formula & symmetry & system & theory & conduction band minimum below the vacuum level [eV] \\
\hline
Ga$_2$In$_2$P$_3$As & - & (11$\bar{2}$0)-cut slab, thickness ≈ 10 Å, indices referred to the ordered cell & HISS & 3.53 \\
thallium zinc fluoride (Tl$_2$ZnF$_4$) & I4/mmm, tetragonal & (100) surface, 8.2 Å thick film & HISS & 2.03 \\
ilmenite-type zinc metagermanate (10$\bar{1}$1) surface & - & 12.4 Å thick film & DFT (r2SCAN) & 4.94 \\
zirconium(II) iodide & - & Br-on-I substitution (site 1 of 2) in a sheet, 1 in every 24 substituted & DFT (LDA) & 3.95 \\